Computed values

formula	system	functional	net spin on the atom (in its Voronoi cell) [electrons]
monoclinic hafnium oxide	F_i–Nb_Hf, charge +1, spin 1/2, about C1 symmetry, nucleus: Hf with 7 O at 2.05 to 2.26 Å, 3.01 Å from the atom with the most spin	DD-PBE0 on HSE06 geometries	-0.006
β-silicon carbide	V_Si–C_Si, 3C polytype, charge -1, spin 3/2, about Cs symmetry, nucleus: C with 3 Si at 1.83 Å, 3.62 Å from the atom with the most spin	r2SCAN on HSE06 geometries	0.560